VNO$_{5}$ (P4/nmm)
functional: r2SCAN meta-GGA
hole effective mass m$_{h}$* harmonically averaged over directions: 2.177 m_e

Lu$_{4}$CS$_{2}$ (Cmmm)
functional: r2SCAN meta-GGA
intrinsic resistivity at 300 K: 28 μΩ cm

Zr$_{3}$Sc$_{3}$Ru$_{2}$Pd$_{4}$ (I4/mmm), +1.6% (110) biaxial strain, out-of-plane dimension fixed
functional: SevenNet-l3i5 (machine-learned potential)
frequency of the lowest Γ-point optical mode (negative values denote imaginary frequencies): -33.76 cm⁻¹

La$_{4}$LuSc$_{3}$O$_{12}$ (P$\bar{1}$)
functional: DD-RSH-CAM
calculated band gap: 7.4 eV

BiInSb2S6 (R3m)
functional: SevenNet-l3i5+D3(BJ) (machine-learned potential)
frequency of the lowest Γ-point optical mode (negative values denote imaginary frequencies): 26.16 cm⁻¹

In$_{4}$AlPAs$_{4}$ (R3m), -1% uniaxial deformation along [11$\bar{2}$0]
functional: r2SCAN meta-GGA
volume per atom: 27 Å^3/atom

Pb$_{2}$H$_{2}$O$_{2}$ClBr (P3m1)
functional: DFT (PBEsol)
remark: without LO-TO splitting
highest phonon wavenumber at q = 0 (without LO–TO splitting): 3579 cm⁻¹

SrAgBi (I4$_{1}$md)
functional: r2SCAN meta-GGA
density: 7.096 g/cm^3
avg. NN distance r$_{NN}$: 3.054 Å
length of lattice vector a: 4.720 Å
unit cell dimension c: 16.99 Å
mean bond length between the Ag site and its 3 nearest neighbours: 2.779 Å